Computed values

hybrid DFT (HSE06) predicts that the (110) surface of Ba1 Bi1 Cd1 P1 Sr1 in Cmc21 (13.3 Å film) has a theoretical lowest direct bandgap of 0.946 eV.

hybrid DFT (HSE06) gives the (100) surface of Ga2 S1 Te2 in Imm2 (12.3 Å film) a theoretical lowest direct bandgap of 2.477 eV.